First-principles data

compound & case & theory & remark & result \\
\hline
non-defective Si-O bond near the SiO$_{2}$-on-4H-SiC interface (polar faces, model 4) & 1.4 Å into the amorphous SiO2 from interface 1, the Si face, (0001), of 4H-SiC against SiO2, total charge 0, reaction: Si-O + H2O → Si-OH + H-O & DFT-r2SCAN & one path at one site in one model; not checked against measurements & initial-state energy relative to the isolated neutral site and gas-phase H$_{2}$O -0.21 eV; transition-state energy, E$_{TS}$, with the bare neutral site and H$_{2}$O in the gas phase as the energy zero 1.25 eV; ΔE$_{FS}$ vs. neutral site + H$_{2}$O(g) 0.62 eV \\
regular Hf-O bond in the near-interface region of HfO$_{2}$ on the (001) surface of Ge & 1.8 Å into the amorphous HfO2 from interface 1, the upper (001) face of Ge against HfO2, total charge 0, reaction: among the atoms of Hf-O + H2O, a step that breaks Ge-Ge, O-Hf, O-Hf, Hf-O and O-H and forms Ge-O, Hf-O, Hf-O and O-H & RPBE & one path at one site in one model; an end point may not be fully relaxed; the path dips below its start; not checked against measurements & initial-state energy relative to the isolated neutral site and gas-phase H$_{2}$O 0.23 eV \\
a regular Si-O bond near the interface of HfO2/SiO2 on Si(110) & 1.0 Å into the amorphous SiO2 from interface 1, the upper (110) face of Si against SiO2, total charge 0, reaction: among the atoms of Si-O + H2O, a step that breaks O-H and forms O-H, O-Hf and Si-O & DFT-HSE06 & one path at one site in one model; an end point may not be fully relaxed; may include a change elsewhere in the stack; not checked against measurements & initial-state energy relative to the isolated neutral site and gas-phase H$_{2}$O 0.40 eV; ΔE$_{FS}$ vs. neutral site + H$_{2}$O(g) 0.72 eV \\
pristine Al-O bond near the interface of non-crystalline Al$_{2}$O$_{3}$ on SnO(001) & 0.4 Å into the amorphous Al2O3 from interface 1, total charge 0, reaction: Al-O + H2O → Al-OH + H-O & RPBE & one path at one site in one model; may include a change elsewhere in the stack; not checked against measurements & initial-state energy relative to the isolated neutral site and gas-phase H$_{2}$O 1.73 eV; transition-state energy, E$_{TS}$, with the bare neutral site and H$_{2}$O in the gas phase as the energy zero 2.06 eV; ΔE$_{FS}$ vs. neutral site + H$_{2}$O(g) 1.71 eV \\